GeMo2Ti6 (R-3, no. 148), (12-32) facet by r²SCAN → γ_surf 1.99 J m⁻²
In3Na3Sn5 (P-43m, no. 215), (210) facet by r2SCAN+rVV10 (remark: perhaps lowered by a distortion) → γ_surf 0.61 J m⁻²
CoMo (P2_1/m, no. 11), (013) facet by GGA-PBEsol → γ_surf 2.97 J m⁻²
FrPtTlSb2 (Cmcm), (100) surface by r²SCAN → γ_surf 0.15 J m⁻²
Cs6MgSn8 (Pa-3, no. 205), (100) facet by r²SCAN → γ_surf 0.18 J m⁻²
GeMn3Zr2 (P6_3/mmc, no. 194), (0001) facet by r²SCAN → γ_surf 2.20 J m⁻²
Fe5Si3 (Cmmm, no. 65), (100) facet by r²SCAN → γ_surf 2.02 J m⁻²
Ca3O5Si (P6_3mc, no. 186), (10-10) facet by r²SCAN → γ_surf 1.28 J m⁻²
GeO2 (Fd-3m), (100) surface by r²SCAN → γ_surf 1.06 J m⁻²
O2Zr (P6_3/mmc, no. 194), (20-21) facet by r²SCAN → γ_surf 0.43 J m⁻²; vs expt.: O2Zr (monoclinic, P21/c): mean surface energy = 2.9 J/m² (surface enthalpy, hydrated surface, averaged over facets, calorimetry on nanoparticles)
KLiMg2Sb2 (P-3m1, no. 164), (01-11) facet by r²SCAN (remark: perhaps lowered by a distortion) → γ_surf 0.38 J m⁻²
MoMnRu6 (P-6m2), (10-10) surface by r2SCAN+rVV10 → γ_surf 3.15 J m⁻²